Formula, Space group, Case, Functional, Remark, Result, lab value
CdAs, "Pbca, no. 61", "(0 0 1)-oriented surface, 8.0 Å thin film", rev-vdW-DF2, doubtful: it includes the strain energy of another functional's geometry, surface formation energy 0.5 J/m2, -
rutile VO₂, -, "(1 0 0)-oriented surface, 11.3 Å thin film", r2SCAN meta-GGA, -, work function φ 6.0 eV, VO2 (P21/c): work function = 4.81 eV
Hf₂ZrBC₂, "P3m1, no. 156", "Ti_Zr, 1 of 4 replaced", vdW-DF2, doubtful: it includes the strain energy of another functional's geometry, substitution energy E_sub 0.3 eV, -
K₄HgPAs, "Cm, no. 8", -, DFT (PBEsol), -, a-axis lattice constant 9.805 angstrom; cell parameter along the b axis 5.661 angstrom; lattice parameter c 9.671 angstrom; volumetric mass density 3.042 g/cm3; average nearest-neighbor distance ⟨dNN⟩ 2.928 angstrom; mean separation ⟨d⟩ between mercury and its 2 closest neighbors 2.437 angstrom, -
alpha-WSi₂, -, "(1 1 0)-oriented surface, 13.7 Å thin film", PET-MAD-S 1.6 (machine-learned potential), -, surface formation energy 2.2 J/m2, -
TiCrN₂, "P4/mmm, no. 123", "(1 1 0)-oriented surface, 6.2 Å thin film", r2SCAN meta-GGA, -, work function φ 3.4 eV, -
SrH₂, -, "film with its surfaces parallel to the (001) planes, thickness of about 14 Å, with substitution of the outermost H by Cl", r2SCAN+D4, -, E_vac − E_VBM 5.8 eV, -
PtNiGa2, P4/mmm, "(110) surface, 6.4 Å film", DFT-LDA, doubtful: it includes the strain energy of another functional's geometry, surface formation energy 1.3 J/m2, -
Mg6SiGe2, Immm, "(100) surface, 9.1 Å film", HSE06 hybrid DFT, -, theoretical bandgap energy 0.8 eV, -
CsNa₂BO₃, "Pmmn, no. 59", "(1 0 0)-oriented surface, 8.8 Å thin film", SevenNet-l3i5+D3(BJ) (machine-learned potential), -, surface formation energy 0.9 J/m2, -
PtPdSi₂, "P2₁/m, no. 11", "(0 1 0)-oriented surface, 5.3 Å thin film", vdW-DF-cx, doubtful: it includes the strain energy of another functional's geometry, surface formation energy 1.9 J/m2, -
RhCo, "R-3m, no. 166", -, DFT (PBE), -, "near-Fermi-level density of states (DOS, window half-width ≈ 0.4 eV) 1.399 states/eV per atom; spin polarization around the Fermi energy -30.69 %; largest atomic spin magnetic moment 1.940 μ_B", -
L12 Ni3Fe, Pm-3m, -, DFT (PBE), -, a-axis lattice constant 3.544 angstrom, a = 3.54 Å (L1_2)
In2SbBi, P4mm, "sheet, 4 layers", PBE+D3(BJ), -, average nearest-neighbor distance ⟨dNN⟩ 3.029 angstrom; geometric thickness (center to center of the outermost atoms) 18.41 angstrom; mean spacing of neighbouring layers 4.914 angstrom, -
YTaC2, R-3m, "Zr substituting for Ta, 1 in 7", DFT-LDA, -, a-axis lattice constant 3.268 angstrom; lattice parameter c 16.54 angstrom; avg. dopant–NN distance (6 neighbors) 2.293 angstrom; volume change per atom 1.314 %, -
MgZnO₂, "Pmc2₁, no. 26", "Ag_Mg, 1 of 8 replaced", r2SCAN meta-GGA, -, net μ_spin per cell 1 μ_B; largest atomic spin magnetic moment 0.318 μ_B, -
AuCu₃Sn₄, "P-3m1, no. 164", -, DFT (PBEsol), without LO-TO splitting, ω_max(Γ) 231 1/cm, -
Cu₂NCl, "C2, no. 5", "(1 0 0)-oriented surface, 9.5 Å thin film", DFT (PBEsol), -, E_vac − E_VBM 5.7 eV, -
AgCuNiAl, "F-43m, no. 216", "neutral V_Cu, 32-atom simulation cell, with respect to the elemental phases", rSCAN, doubtful: it includes the strain energy of another functional's geometry, formation energy E_f 0.8 eV, -
InGa₂P₂Bi, "P3m1, no. 156", -, DFT (PBEsol), -, "near-Fermi-level density of states (DOS, window half-width ≈ 0.4 eV) 0.099 states/eV per atom", -
Ta₄Fe₄BiSb₃, "P-43m, no. 215", -, rSCAN, -, heat of formation -0.1 eV atom⁻¹, -
Ti2Pt2SiGe, P-4m2, "neutral Pt-on-Ge antisite, 24-atom cell, from the pure elements", SevenNet-0 (machine-learned potential), -, formation energy E_f 0.7 eV, -
HfZr4C2N3, Cm, "neutral Zr vacancy (site 2 of 4), 30-atom cell", DFT (PBE), -, "near-Fermi-level density of states (DOS, window half-width ≈ 0.4 eV) 0.213 states/eV per atom", -
GeSiCSn, R3m, "(11-20) surface, 7.5 Å film", DFT (PBE), -, theoretical minimum direct band gap 0.292 eV, -
chalcopyrite MgSnAs₂, -, "(1 1 0)-oriented surface, 8.6 Å thin film", r2SCAN meta-GGA, -, average nearest-neighbor distance ⟨dNN⟩ 2.575 angstrom; extent of the slab's atomic coordinates along the surface normal 7.165 angstrom; shortest interatomic contact 2.496 angstrom, -
TaMnAl₁₀, "P312, no. 149", "neutral V_Al (site 2 of 5), 36-atom simulation cell, with respect to the elemental phases", DFT (PBE), doubtful: it includes the strain energy of another functional's geometry, formation energy E_f 1.4 eV, -
AlBN₂, -, "film with its surfaces parallel to the (11-20) planes, ≈7-Å-thick layer", DFT (PBE), -, a-axis lattice constant 4.688 angstrom; cell parameter along the b axis 4.973 angstrom; average nearest-neighbor distance ⟨dNN⟩ 1.597 angstrom; geometric thickness (center to center of the outermost atoms) 6.008 angstrom, -
Mg2Zn3S5, R3m, "(11-20) surface, 3.9 Å film", PET-OMAD-S (machine-learned potential), -, surface formation energy 0.4 J/m2, -
Hf2SnS3Se3, Cm, "sheet, 1 layer", PBE+D3(BJ), -, E_vac − E_CBM 5.4 eV, -
Mg₃ZnO₄, "P3m1, no. 156", -, HSE06@PBE, -, theoretical bandgap energy 3.8 eV, -
MgCdZnTe₃, "P6₃mc, no. 186", "(10-10)-oriented surface, 3.9 Å thin film", DFT (PBEsol), -, theoretical bandgap energy 2.0 eV, -
WNb, "Cmmm, no. 65", -, PET-OMat-S (machine-learned potential), -, heat of formation 0.0 eV atom⁻¹, -